Simulation summary

1. beta-Si3N4 [P63/m], interstitial Rh, charge +2, spin 1/2, about Ci symmetry, nucleus: N with 3 Si at 1.78 to 1.80 Å and 1 Rh at 2.29 Å, 2.29 Å from the atom with the most spin, mean of 2 alike, the higher in isotropic coupling's size of 2 such: r2SCAN on HSE06 geometries ¹⁴N nuclear quadrupole coupling constant 0.68 MHz, Voronoi atomic spin population ρ 0.001 electrons
2. GaN (gallium nitride), Mg–B defect pair (Mg_Ga–B_Ga), charge 0, spin 1/2, about C1 symmetry, nucleus: N with 3 Ga at 1.93 to 1.94 Å, with the most spin: r2SCAN on HSE06 geometries ¹⁴N nuclear quadrupole coupling constant 4.13 MHz, Voronoi atomic spin population ρ 0.786 electrons